Calculated properties

Crystal & Symmetry & Case & Method & Remark & Result & experiment \\
\hline
MnSn2 & I4/mcm & - & r²SCAN & doubtful: it includes the strain energy of another functional's geometry & formation energy 0.08 eV per atom & formation enthalpy -27.4 kJ/mol, or -0.0947 eV/atom (tetragonal, 298 K) \\
IrSn2 & - & (311) film, about 8 Å thick, with Ga for the outermost Sn & HISS & - & work function 4.71 eV & - \\
Ti2PtSi2 & P4/mbm & neutral Ti-on-Pt antisite, 30-atom supercell, elemental reference states & HSE06 & doubtful: it includes the strain energy of another functional's geometry & formation energy 1.37 eV & - \\
Cd3S2Te & Fdd2 & - & LDA & doubtful: it includes the strain energy of another functional's geometry & formation energy -0.53 eV per atom & - \\
La2Ir3AgSb4 & C222 & As substitutional on Sb (site 3 of 3), site fraction 1/12 & r²SCAN+SOC & doubtful: it includes the strain energy of another functional's geometry & substitution energy -0.13 eV & - \\
Rh2Al5 & P6_3/mmc & - & PET-OMat-S (machine-learned potential) & - & formation energy -0.72 eV per atom & - \\
Ca2MnRe3O16 & Cm & - & rVV10 & doubtful & mean electron effective mass 7.48 electron masses & - \\
CaMg2CdTe2Se2 & I4/mmm & - & LDA & - & formation energy -1.03 eV per atom & - \\